Simulation summary

compound, space group, method, result
CsCuZnTe2, "Cmme, No. 67", r²SCAN+rVV10, Cs 5p orbital occupancy per atom 6.0; occupied Cs 5p band center relative to the valence band maximum -8.83 eV; Cu 3d orbital occupancy per atom 9.9; occupied Cu 3d band center relative to the valence band maximum -1.43 eV; Zn 3d orbital occupancy per atom 10; occupied Zn 3d band center relative to the valence band maximum -6.80 eV
KCrW2O8, "P-3m1, No. 164", r²SCAN+U, O 2p orbital occupancy per atom 4.9; occupied O 2p band center relative to the valence band maximum -2.89 eV
CoTaNbO6, P42nm, r²SCAN+U, O 2p orbital occupancy per atom 4.9; occupied O 2p band center relative to the valence band maximum -3.00 eV
antiperovskite Ti3TlN, -, r²SCAN, N 2p orbital occupancy per atom 4.2; DOS-weighted average of E − E_F over occupied N 2p states -5.48 eV
Ti2Fe2CoRhGa2, P-4m2, r²SCAN, Ti 3d orbital occupancy per atom 2.9; DOS-weighted average of E − E_F over occupied Ti 3d states -2.65 eV; Fe 3d orbital occupancy per atom 7.0; DOS-weighted average of E − E_F over occupied Fe 3d states -1.75 eV; Co 3d orbital occupancy per atom 7.9; DOS-weighted average of E − E_F over occupied Co 3d states -2.30 eV
Y6InAl2, "Immm, No. 71", r²SCAN, Al 3p orbital occupancy per atom 2.5; DOS-weighted average of E − E_F over occupied Al 3p states -1.65 eV
Bi2Sn3Te2S4, "R-3m, No. 166", r²SCAN+rVV10, Te 5s orbital occupancy per atom 1.9; occupied Te 5s band center relative to the valence band maximum -11.21 eV; Te 5p orbital occupancy per atom 4.3; occupied Te 5p band center relative to the valence band maximum -2.78 eV; S 3p orbital occupancy per atom 4.6; occupied S 3p band center relative to the valence band maximum -3.51 eV
Y2Cu3In5, Ibam, r²SCAN, In 5p orbital occupancy per atom 2.4; DOS-weighted average of E − E_F over occupied In 5p states -2.97 eV
Ba2NiCuAs2, "P-6m2, No. 187", r²SCAN, As 4s orbital occupancy per atom 1.7; DOS-weighted average of E − E_F over occupied As 4s states -10.42 eV; As 4p orbital occupancy per atom 4.5; DOS-weighted average of E − E_F over occupied As 4p states -2.50 eV
La2Pd6Sn, "P-3m1, No. 164", r²SCAN, Sn 5s orbital occupancy per atom 1.3; DOS-weighted average of E − E_F over occupied Sn 5s states -8.14 eV; Sn 5p orbital occupancy per atom 2.6; DOS-weighted average of E − E_F over occupied Sn 5p states -3.49 eV
RhRuTe6, "P-1, No. 2", r²SCAN+rVV10, Te 5p orbital occupancy per atom 4.0; DOS-weighted average of E − E_F over occupied Te 5p states -3.40 eV
ordered Y3In1.5Al0.5, "P2_1/m, No. 11", r²SCAN, Al 3p orbital occupancy per atom 2.3; DOS-weighted average of E − E_F over occupied Al 3p states -1.86 eV
Ba2Ag3ZnSn4, P-4m2, r²SCAN, Ba 5p orbital occupancy per atom 6.0; DOS-weighted average of E − E_F over occupied Ba 5p states -13.68 eV; Ag 4d orbital occupancy per atom 9.8; DOS-weighted average of E − E_F over occupied Ag 4d states -5.06 eV; Zn 3d orbital occupancy per atom 10; DOS-weighted average of E − E_F over occupied Zn 3d states -7.32 eV
LiCdInO3, P21/m, r²SCAN, O 2p orbital occupancy per atom 5.1; occupied O 2p band center relative to the valence band maximum -1.93 eV
Cu2Se, "P42_12, No. 90", r²SCAN, Cu 3d orbital occupancy per atom 9.7; DOS-weighted average of E − E_F over occupied Cu 3d states -2.47 eV; Se 4p orbital occupancy per atom 4.7; DOS-weighted average of E − E_F over occupied Se 4p states -3.62 eV
Y2Mn4Co3C3, "C2/c, No. 15", r²SCAN, Y 4d orbital occupancy per atom 2.3; DOS-weighted average of E − E_F over occupied Y 4d states -3.10 eV; Mn 3d orbital occupancy per atom 5.7; DOS-weighted average of E − E_F over occupied Mn 3d states -2.81 eV; Co 3d orbital occupancy per atom 7.7; DOS-weighted average of E − E_F over occupied Co 3d states -2.60 eV